When a substitutional silicon impurity at the gallium site adjacent to a zinc vacancy defect (SiGa–VZn) in monoclinic InGaZnO<sub>4</sub> (#10) (ordered arrangement of the alloy atoms) is calculated with DFT-HSE06 (remark: the host may rearrange around Si_Ga–v_Zn(+2); a lower state of Si_Ga–v_Zn(+2) may be missing), the metastable (2+/+) double donor level above the valence band is 0.99 eV and the metastable (2+/+) double donor level below the conduction band is 1.99 eV.